Simulation summary

formula & space group & case & expt. & method & result \\
\hline
Ba$_{8}$O$_{7}$ & Fm-3m & - & - & r²SCAN+rVV10 & shear modulus 33 GPa; Young's modulus of elasticity 86 GPa \\
Ni$_{12}$Be$_{7}$ & R-3 & - & - & r2SCAN & net spin moment 0.13 μB/atom \\
Ca$_{4}$MgS$_{5}$ & I4/m & - & - & HSE06 & calculated band gap 3.56 eV \\
K$_{8}$LiTe & R3m & - & - & r2SCAN & bulk modulus B$_{0}$ 5 GPa \\
Sc2Ti3O9 & Cmc21 & - & - & r2SCAN & volumetric mass density 3.72 g/cc; decomposition energy ΔE$_{d}$ (compound minus competing phases) 21 meV atom⁻¹; energy of cohesion 6.90 eV per atom \\
Co$_{3}$Ga$_{3}$O$_{8}$ & P4$_{3}$32 & - & - & r2SCAN & largest site-resolved magnetic moment 2.43 μ_B; saturation magnetisation μ_0M_s 0.00 T; energy of the lowest non-ferromagnetic order relative to the ferromagnetic state -13 meV per magnetic atom \\
ScSbTe$_{3}$ & Pnma & - & - & HSE06+D3 & calculated smallest direct gap 1.13 eV; calculated band gap with SOC 0.89 eV; volumetric mass density 6.08 g/cc; decomposition energy ΔE$_{d}$ (compound minus competing phases) 29 meV atom⁻¹ \\
2H-molybdenum disulfide & - & carriers: electrons & - & full matrix elements in PBEsol, on HSE06's bands & electron mobility calculated with full electron–phonon matrix elements 110 cm²/Vs \\
LaAl$_{2}$AcO$_{6}$ & Fm-3m & temperature: 300, grain: 20, mass of: Ac, mass: 144.0 & - & Boltzmann equation in PET-MAD, on a structure that the potential relaxed and DFT didn't, with Ac's mass set to 144 & relative coherence contribution to the lattice thermal conductivity at room temperature (BTE, machine-learned potential, mass of one element modified) 5.00 %; four-phonon scattering fraction for heat-carrying phonons at room temperature (BTE, MLIP, one element's mass changed) 9.0 %; κ-weighted median phonon MFP at room temperature with mass substitution on one element (Boltzmann transport, ML force field) 7.8 nm; κ$_{L}$ along a at room temperature (MLIP + BTE, one element's mass changed) 10.43 W/m·K; lattice thermal conductivity along the b axis at room temperature from the Boltzmann transport equation using a machine-learning potential with the atomic mass of one element changed 10.43 W/m·K; phonon thermal conductivity in the c direction at room temperature from the Boltzmann transport equation using a machine-learned interatomic potential, with one element's mass altered 10.43 W/m·K \\
Sn$_{7}$Te$_{3}$S$_{10}$Cl$_{8}$ & P1 & - & - & r2SCAN & electronic dielectric constant 6.05 \\
Sr$_{2}$La & P4/nmm & - & - & r2SCAN & formation energy from the elements 0.04 eV per atom \\
Zr$_{3}$OS$_{5}$ & Cm & - & - & r²SCAN+rVV10 & formation energy from the elements -2.05 eV per atom \\
ordered Sn$_{0.75}$Ge$_{0.25}$O$_{2}$ & Immm & (0 1 0) surface & - & r2SCAN & surface energy γ 1.23 J m-2 \\
K$_{2}$AgGaAs$_{2}$ & Ibam & - & - & r²SCAN+rVV10 & bulk modulus B$_{0}$ 33 GPa \\
Hf$_{3}$B$_{2}$C$_{2}$ & R-3m & - & - & phonons alone in r²SCAN, at 300 K & electron MFP at room temperature from r²SCAN 17.9 nm \\
Lu$_{2}$PdSi$_{3}$ & P6$_{3}$/mmc & - & - & r2SCAN & volume per atom 18.1 Å³/atom \\
NaIn2Se2 & R-3m & - & - & r²SCAN+rVV10 & formation energy from the elements -0.83 eV per atom \\
LiTaCo$_{2}$ & Fm-3m & - & - & r2SCAN & bulk modulus B$_{0}$ 142 GPa \\
Li$_{2}$CaSe$_{2}$ & P-3m1 & bands: hse06, direction: fastest, kelvin: 300, field: 100, length: 50 & - & ensemble Monte Carlo (on r²SCAN's valleys corrected by HSE06) & electron drift velocity under an applied field of 100 kV/cm 0.48 10⁷ cm/s; mean electron energy ⟨E⟩ (F = 100 kV/cm) 0.046 eV; mean electron velocity over the first 50 nm of travel (E = 100 kV/cm) 0.47 10⁷ cm/s; electron drift mobility in the field direction from Monte Carlo simulation 56 cm²/Vs \\
alpha'-Sr2SiO4 & Pnma & - & density 4.5 g/cm³ (orthorhombic, 298 K) & r2SCAN & volumetric mass density 4.56 g/cc; decomposition energy ΔE$_{d}$ (compound minus competing phases) 6 meV atom⁻¹; energy of cohesion 6.09 eV per atom \\
Rb$_{3}$As$_{4}$OCl$_{6}$F$_{7}$ & P1 & (1 -2 1) surface & - & r2SCAN & surface energy γ 0.09 J m-2 \\
Mg$_{2}$Si$_{3}$O$_{8}$ & C2/m & - & - & r2SCAN & shear modulus 86.4 GPa; Young's modulus of elasticity 226 GPa \\
nickel dioxide & Fd-3m & temperature: 300 & - & r²SCAN+U & r2SCAN+U Boltzmann-transport lattice thermal conductivity κ$_{l}$ along the highest-κ direction at room temperature 96.00 W/m·K; average lattice thermal conductivity of the isotopically pure crystal at room temperature (BTE, r2SCAN+U) 106.66 W/m·K; four-phonon contribution to the total scattering rate of heat-carrying phonons at room temperature (BTE, r2SCAN+U) 2.0 %; MFP above which phonons contribute half of κ$_{L}$ at room temperature from the Boltzmann transport equation with r²SCAN+U 198.7 nm; a-axis lattice thermal conductivity κ$_{lat}$ at room temperature (r2SCAN+U, phonon BTE) 96.00 W/m·K; lattice thermal conductivity along the b axis at room temperature (BTE, r2SCAN+U) 96.00 W/m·K \\
GdFeNi$_{2}$Cu$_{2}$ & Cmmm & - & - & r2SCAN & shear modulus 59 GPa; Young's modulus of elasticity 154 GPa \\